First-principles data

compound, system, theory, remark, result
hydroxylated cubic bixbyite In2O3(111) (3.4 bridging OH/nm²), "Sn atom (in C6H18N3Sn; bonded to 3 N, and to O of the surface) of the adsorbed product of the step O-H* + Sn(NMe2)4 → O-Sn(NMe2)3* + HNMe2, adsorbate coverage of 0.56 per nm²", r²SCAN ΔSCF on r²SCAN+rVV10 geometries, not checked against measurements; the product may have lower forms, Sn 3d5/2 core-level binding-energy shift relative to Sn with 4 N neighbours in gaseous TDMASn -0.45 eV; initial-state part of the Sn 3d5/2 shift (relative to Sn bonded to 4 N in gaseous Sn(NMe2)4) 0.49 eV; final-state (screening) part of the Sn 3d5/2 shift (relative to Sn bonded to 4 N in gaseous Sn(NMe2)4) -0.94 eV
surface-hydroxylated m-HfO2(-111) (2.3 OH_t and 2.3 OH_br per nm²), "Sn atom (bonded to 4 Cl, and to O of the surface) of intact adsorbed SnCl4, adsorbate coverage of 0.76 per nm²", PBEsol ΔSCF on r²SCAN+rVV10 geometries, not checked against measurements; a bond of the surface opens, XPS chemical shift of Sn 3d5/2 vs. Sn bonded to 4 Cl in SnCl4(g) -2.03 eV
clean rutile SnO2(110), "surface Sn atom (bonded to 5 O, and to F of the adsorbate; 1.4 Å below the adsorbate-free surface's top heavy atom) beside reacted MoF6 (split into F5Mo (on O and Sn) and F (on Sn)), adsorbate coverage of 0.78 per nm²", PBEsol ΔSCF on r²SCAN+rVV10 geometries, "its lab check passed, but had no case like this; other products may be lower", Sn 3d5/2 binding energy shift relative to the substrate peak 0.07 eV